Simulation summary

| formula | symmetry | system | theory | computed smallest direct gap [eV] |
|---|---|---|---|---|
| SnPb<sub>3</sub>Te<sub>4</sub> | C2/m | ε<sub>biax</sub> = +1% in the (001) plane, all other strains zero | MS2 | 0.593 |
| Bi<sub>5</sub>SbS<sub>4</sub>Te<sub>5</sub> | P3m1 | ε<sub>biax</sub> = +2% in the (0001) plane, all other strains zero | r2SCAN+rVV10 | 0.466 |